ZrSSe, two-dimensional structure by HSE06 (remark: doubtful) => valence band maximum below the vacuum level 6.22 eV
ordered Cd0.5Hg0.5Cl2, two-dimensional structure by LDA => valence band maximum below the vacuum level 7.72 eV
WS2, two-dimensional structure by PBEsol => valence band maximum below the vacuum level 5.70 eV
ordered W0.5Mo0.5Se2, two-dimensional structure by PBE => valence band maximum below the vacuum level 5.21 eV
HfSe2, two-dimensional structure by PBE => valence band maximum below the vacuum level 5.58 eV
Ge2PBr, two-dimensional structure, +2.4% in-plane biaxial strain by PBE => valence band maximum below the vacuum level 5.47 eV
Pt3TeS2Se3, two-dimensional structure, -1% in-plane biaxial strain by PBE0@PBE => valence band maximum below the vacuum level 6.32 eV
CrCl3, two-dimensional structure by SCAN => valence band maximum below the vacuum level 7.50 eV
ordered W0.5Mo0.5S1.5Se0.5, two-dimensional structure by PBEsol (remark: doubtful) => valence band maximum below the vacuum level 5.86 eV
InS, two-dimensional structure by PBE0@PBE => valence band maximum below the vacuum level 7.28 eV
Sb2Se2Te, sheet by LDA => valence band maximum below the vacuum level 5.61 eV
GeSb2Se4, two-dimensional structure, -1% in-plane biaxial strain by LDA (remark: doubtful) => valence band maximum below the vacuum level 5.78 eV
Ni2CdBr6, two-dimensional structure, in-plane uniaxial ε = -2%, ⊥ shortest lattice translation by PBEsol => valence band maximum below the vacuum level 6.03 eV
AuCl, two-dimensional structure, same cell size and shape as AuBr by PBE0@PBE => valence band maximum below the vacuum level 6.82 eV
GeCrTe3, two-dimensional structure, +1.6% in-plane biaxial strain by PBEsol => valence band maximum below the vacuum level 5.08 eV
PbCl2, sheet by PBEsol => valence band maximum below the vacuum level 7.21 eV
TiS2, two-dimensional structure by HSE06 => valence band maximum below the vacuum level 6.23 eV
PbSe, two-dimensional structure by rSCAN => valence band maximum below the vacuum level 4.68 eV
GeSSe, two-dimensional structure, -1.6% in-plane biaxial strain by RPBE+D3 (remark: doubtful) => valence band maximum below the vacuum level 5.37 eV
Bi3Tl2Pt4I3, two-dimensional structure by HSE06@PBE (remark: doubtful) => valence band maximum below the vacuum level 5.36 eV
ordered Mo0.5W0.5Te1.5S0.5, two-dimensional structure by HSE06 => valence band maximum below the vacuum level 5.21 eV
As2S3, sheet, on the lattice of As2Se3 by TPSS => valence band maximum below the vacuum level 5.67 eV
GeSc2Te4, two-dimensional structure by PW91 => valence band maximum below the vacuum level 5.34 eV
InI, two-dimensional structure, -1.6% in-plane biaxial strain by PBE => valence band maximum below the vacuum level 4.55 eV
Sb2SeTe2, two-dimensional structure by HSE06@PBE => valence band maximum below the vacuum level 5.18 eV
GaSbSe3, sheet by PBEsol (remark: doubtful) => valence band maximum below the vacuum level 4.97 eV
GeSe, two-dimensional structure by r²SCAN => valence band maximum below the vacuum level 4.68 eV
GeSb2Se2Te2, two-dimensional structure, in-plane uniaxial ε = -2%, ⊥ shortest lattice translation by HSE06@PBE (remark: doubtful) => valence band maximum below the vacuum level 4.66 eV
PtHfSe4, two-dimensional structure by PBE => valence band maximum below the vacuum level 5.25 eV
Mo3SSe5, sheet by r²SCAN (remark: doubtful) => valence band maximum below the vacuum level 5.53 eV
GeBiSbTe4, sheet, +1% biaxial strain in its plane by PBEsol (remark: doubtful) => valence band maximum below the vacuum level 5.21 eV
ordered Sn0.5Ge0.5Se1.25S0.75, two-dimensional structure by HSE06@PBE (remark: doubtful) => valence band maximum below the vacuum level 6.44 eV